Mn2Ir2Al (space group I4/mmm), pair: Al Mn by a learned potential, in random cells that it relaxed and DFT didn't -> ordering energy by a learned potential, in cells that it relaxed and DFT didn't 42 meV per atom